{"formula": "Ba2Br6KNa", "sg": "#146", "case": "-1.5% isotropic strain within the (0001) plane", "xc": "r2SCAN+SOC", "elastic strain energy [meV/atom]": 1.179, "mean in-plane stress σ∥ (positive = tensile) [GPa]": -0.317}
{"formula": "R-niobium(V) oxide", "sg": "#12", "case": "sheared by +3.6% between the [010] and [001] axes", "xc": "r²SCAN", "elastic strain energy [meV/atom]": 3.018, "shear stress τ [GPa]": 1.913}
{"formula": "CoZr3", "sg": "#63", "case": "sheared by +2.25% between the [010] and [001] axes", "xc": "PET-OMAD-S (machine-learned potential)", "elastic strain energy [meV/atom]": 0.963, "shear stress τ [GPa]": 0.728}
{"formula": "Sc2ZrIn", "sg": "P4/mmm", "case": "-2% biaxial strain in the (001) plane", "xc": "r2SCAN+D3(BJ)-ATM", "remark": "doubtful", "elastic strain energy [meV/atom]": 3.960}
{"formula": "GaNb", "sg": "#63", "case": "-0.5% isotropic strain within the (010) plane", "xc": "SevenNet-0 (machine-learned potential)", "elastic strain energy [meV/atom]": 0.601, "mean in-plane stress σ∥ (positive = tensile) [GPa]": -1.166}
{"formula": "aluminum phosphide (AlP)", "sg": "#136", "case": "+0.5% isotropic strain within the (100) plane", "xc": "BEEF-vdW", "elastic strain energy [meV/atom]": 0.341, "mean in-plane stress σ∥ (positive = tensile) [GPa]": 0.590}
{"formula": "3R-silver indium oxide", "case": "+0.8% isotropic strain within the (11-20) plane", "xc": "PBEsol+D3(BJ)", "elastic strain energy [meV/atom]": 1.509, "mean in-plane stress σ∥ (positive = tensile) [GPa]": 2.046}
{"formula": "germanium carbide (GeC)", "sg": "#166", "case": "+3% biaxial (10-10) strain at constant perpendicular cell length", "xc": "WC", "elastic strain energy [meV/atom]": 26.17, "mean in-plane stress σ∥ (positive = tensile) [GPa]": 11.22}
{"formula": "Al2GaN3", "sg": "#164", "case": "+2% axial strain along [11-20] at fixed cross-section", "xc": "MACE-MPA-0 (machine-learned potential)", "elastic strain energy [meV/atom]": 5.022, "uniaxial stress σ (positive in tension) [GPa]": 8.936}
{"formula": "AgCl7Cs2", "sg": "#139", "case": "+2.4% axial strain along [001] at fixed cross-section", "xc": "r²SCAN", "elastic strain energy [meV/atom]": 1.875, "uniaxial stress σ (positive in tension) [GPa]": 0.762}
{"formula": "BGaP2", "sg": "#160", "case": "+3% isotropic strain within the (0001) plane", "xc": "r²SCAN", "elastic strain energy [meV/atom]": 21.18, "mean in-plane stress σ∥ (positive = tensile) [GPa]": 6.805}
{"formula": "AlInO6W", "sg": "#163", "case": "+3% isotropic strain within the (0001) plane", "xc": "r²SCAN", "elastic strain energy [meV/atom]": 23.31, "mean in-plane stress σ∥ (positive = tensile) [GPa]": 11.06}